r²SCAN gives YHfN<sub>2</sub> (No. 59) a heat of formation of -1.95 eV atom⁻¹.
B3LYP predicts that NaAl(CN<sub>2</sub>)<sub>2</sub> (No. 58) has a heat of formation of -0.54 eV atom⁻¹.
r²SCAN predicts that Bi<sub>2</sub>Nb<sub>3</sub>O<sub>6</sub> (No. 189) has a heat of formation of -2.00 eV atom⁻¹.
r2SCANh gives PbTiO3 (R-3) a heat of formation of -2.54 eV atom⁻¹. As measured, PbTiO3 (macedonite, P4mm) has a formation enthalpy of -1198.7 kJ/mol (298.15 K).
vdW-DF3-opt2 gives PtTeSe (No. 156) a heat of formation of -0.38 eV atom⁻¹.
HSEsol predicts that cadmoselite (CdSe) has a heat of formation of -0.73 eV atom⁻¹. Experiment gives it a formation enthalpy of -142 kJ/mol, or -0.7359 eV/atom (α, 298.15 K, third-law evaluation of vapour pressures, Knudsen torsion effusion).
r²SCAN predicts that NaInSb<sub>2</sub> (No. 113) has a heat of formation of -0.30 eV atom⁻¹.
r2SCAN+rVV10 gives Sn3SbTe2 (Immm) a heat of formation of -0.17 eV atom⁻¹.